| Formula | Space group | Theory | Result |
|---|---|---|---|
| Y4HfZr3O14 | R-3m | SevenNet-0+D3(BJ) (machine-learned potential) | shear modulus (Hill average) 83.81 GPa; Young's modulus (Hill average) 216.0 GPa; elastic constant C11 275.1 GPa; elastic constant C12 111.8 GPa; elastic constant C13 119.7 GPa; elastic constant C33 282.7 GPa |
| Sc3ZrAu2 | P4/mmm | MACE-MPA-0 (machine-learned potential) | shear modulus (Hill average) 34.96 GPa; Young's modulus (Hill average) 91.01 GPa; elastic constant C11 118.7 GPa; elastic constant C12 48.52 GPa; elastic constant C13 64.19 GPa; elastic constant C33 97.44 GPa |
| Rb3K2AgSb2 (rubidium potassium silver antimonide) | R-3m, No. 166 | PET-OMAD-S (machine-learned potential) | shear modulus (Hill average) 7.40 GPa; Young's modulus (Hill average) 19.05 GPa; elastic constant C11 29.50 GPa; elastic constant C12 10.98 GPa; elastic constant C13 3.90 GPa; elastic constant C33 37.02 GPa |
| XeN2O4F2 | P-1, No. 2 | rVV10 | shear modulus (Hill average) 7.12 GPa; Young's modulus (Hill average) 18.15 GPa; Poisson's ratio (Hill average) 0.274 |
| W4Ta3ReSn4 | Amm2 | PET-OMat-S (machine-learned potential) | shear modulus (Hill average) 44.36 GPa; Young's modulus (Hill average) 119.1 GPa; Poisson's ratio (Hill average) 0.343; longitudinal speed of sound in a polycrystal 3.711 km/s; transverse speed of sound in a polycrystal 1.815 km/s; elastic Debye temperature 223.9 K |
| C10H8BCl2N2 | P-1, No. 2 | r2SCAN+D3(BJ) | shear modulus (Hill average) 5.16 GPa; Young's modulus (Hill average) 13.53 GPa; Poisson's ratio (Hill average) 0.311 |
| intermetallic Sc2Ag5 | I4/mmm, No. 139 | MACE-MPA-0 (machine-learned potential) | shear modulus (Hill average) 22.39 GPa; Young's modulus (Hill average) 60.54 GPa; elastic constant C11 80.58 GPa; elastic constant C12 72.66 GPa; elastic constant C13 59.04 GPa; elastic constant C33 75.59 GPa |
| intermetallic MoPd4 | I4/mmm, No. 139 | PET-MAD-S 1.6 (machine-learned potential) | shear modulus (Hill average) 64.35 GPa; Young's modulus (Hill average) 172.7 GPa; elastic constant C11 297.1 GPa; elastic constant C12 94.35 GPa; elastic constant C13 151.1 GPa; elastic constant C33 252.4 GPa |